According to r²SCAN+U, perovskite potassium nickel trifluoride has a fully quasiharmonic direction-averaged coefficient of linear thermal expansion at room temperature (r²SCAN+U) of 15.9 ppm/K and a r2SCAN+U ratio −α_neg/α_pos of mode contributions to thermal expansion at room temperature of 3 %. Experiment gives it a linear thermal expansion coefficient of 18.1 10⁻⁶/K (cubic, single crystal, 295.6 K, from smoothed lattice parameters, X-ray lattice parameter).